DFT results

With detailed balance with unit sticking on rev-vdW-DF2, we obtain for HBr adsorbed on Si-terminated C54-TiSi2(111) (remark: this method missed its lab check on binding energies) a log10 of the desorption rate constant in s⁻¹ (200 °C) of 11.9, a log10 of the desorption rate constant in s⁻¹ (300 °C) of 12.3 and a log10 of the desorption rate constant in s⁻¹ (400 °C) of 12.5.
With detailed balance with unit sticking on rev-vdW-DF2, we obtain for Ir(CH2CHCHCH2)Cp adsorbed on Ir(111) (remark: this method missed its lab check on binding energies) a log10 of the desorption rate constant in s⁻¹ (200 °C) of 7.4, a log10 of the desorption rate constant in s⁻¹ (300 °C) of 9.2 and a log10 of the desorption rate constant in s⁻¹ (400 °C) of 10.5.
Calculations on SiFI3 on Si/Ti-terminated Ti5Si3(0001) with detailed balance with unit sticking on r2SCAN+rVV10//rev-vdW-DF2 (remark: the same calculation in rev-vdW-DF2 missed its lab check on binding energies; run without spin, with rev-vdW-DF2's change with spin added; some starts fell apart, so it may be short-lived) yield a log10 of the desorption rate constant in s⁻¹ (200 °C) of -2.1, a log10 of the desorption rate constant in s⁻¹ (300 °C) of 1.0 and a log10 of the desorption rate constant in s⁻¹ (400 °C) of 3.1.
With detailed balance with unit sticking on optB88-vdW//rev-vdW-DF2, we obtain for CH3OH adsorbed on Si-terminated Mo3Si(110) (remark: the same calculation in rev-vdW-DF2 missed its lab check on binding energies) a log10 of the desorption rate constant in s⁻¹ (200 °C) of 8.9, a log10 of the desorption rate constant in s⁻¹ (300 °C) of 10.2 and a log10 of the desorption rate constant in s⁻¹ (400 °C) of 11.0.